{"compound": "tetragonal KMgP", "space_group": "P4/nmm", "method": "HSE06", "κL along the highest-κL direction (BTE, HSE06, 300 K) [W m-1 K-1]": 5.61}
{"compound": "rhombohedral Cu₅Ge", "space_group": "R32", "method": "phonons alone in r2SCAN, at 300 K", "electron λ_mfp(300 K) [nm]": 12.9, "ρph(300 K) from r2SCAN with any SOC correction [uOhm cm]": 9.06}
{"compound": "Fe11O12", "space_group": "P-1", "system": "double counting: fixed, bands: pbesol, kelvin: 600, wavelength: 633", "method": "PBEsol+DMFT at 600 K with no U on the anions and a fixed double counting", "remark": "as a metal, which may be false", "reflectivity at 633 nm (DMFT) [%]": 25, "ratio of DMFT to DFT optical spectral weight up to 0.5 eV [%]": 11, "fraction of incident solar energy absorbed by the flat metal surface in DMFT [%]": 73, "DMFT-calculated visible light transmission (VLT) through a 10 nm metal layer [%]": 60}
{"compound": "hexagonal Ba₃Rh(CN)₃", "space_group": "P6₃/m", "method": "r²SCAN", "κL along a at 300 K (BTE, r2SCAN) [W m-1 K-1]": 1.48, "lattice contribution to the thermal conductivity along b at 300 K (Boltzmann transport, r2SCAN meta-GGA) [W m-1 K-1]": 1.48, "lattice contribution to the c-axis thermal conductivity at 300 K from Boltzmann transport theory at the r2SCAN level [W m-1 K-1]": 2.59, "MFP below which phonons contribute 50% of κ_lat at 300 K (r²SCAN, BTE) [nm]": 33.1, "lattice contribution to the thermal conductivity at 300 K (directional average, single isotope per element, r2SCAN + BTE) [W m-1 K-1]": 1.85, "four-phonon (4ph) share of scattering among the phonons responsible for heat transport at 300 K from the Peierls–Boltzmann equation in r2SCAN [%]": 30.9}
{"compound": "orthorhombic Li₃RhH₄", "space_group": "Cmcm", "method": "r²SCAN", "D_calc [g/cm³]": 2.90, "energy relative to competing phases [meV atom⁻¹]": -15, "cohesive energy Ec [eV/atom]": 2.91}
{"compound": "TlSn2Se3", "space_group": "Immm", "method": "r2SCAN+rVV10", "volume [Å³ per atom]": 26.9}
{"compound": "cubic Sc₄CoAl", "space_group": "F4̄3m", "method": "Meep, on r2SCAN", "WGP extinction ratio at 365 nm [dB]": 24.1, "wire-grid polarizer transmittance at 365 nm [%]": 66}
{"compound": "cubic Zr₃Al₃N", "space_group": "Fd3̄m", "method": "HSE06", "mean free path above which phonons carry half of the heat at 300 K (Boltzmann transport, HSE06) [nm]": 68.2, "HSE06-BTE ratio of four-phonon to total scattering for heat-conducting modes at T = 300 K [%]": 3.6}